Calculated properties

Calculations on Ga on Zn's site next to a vacancy of Zn in InGaZnO4 (space group P2/m) (Ga and Zn ordered in rows, charge 0, spin 1/2, about Cs symmetry) with r2SCAN on HSE06 geometries (remark: this charge is never the stable one) yield a net unpaired spin on all gallium atoms combined of -0.01 electrons, a net unpaired spin on all indium atoms combined of -0.02 electrons, a net unpaired spin on all oxygen atoms combined of 1.01 electrons and a net unpaired spin on all zinc atoms combined of 0.01 electrons.
With r2SCAN+rVV10, we obtain for α-quartz SiO2(0001) with 9.7 nm⁻² geminal silanols, after Cl substitution of 9.7 nm⁻² OH (1.44 nm² surface cell) (remark: a rebuilt layer, which a real surface needn't reach) a VBM position of the slab on the absolute vacuum scale of -8.07 eV and a conduction band minimum of the slab relative to vacuum of -2.21 eV.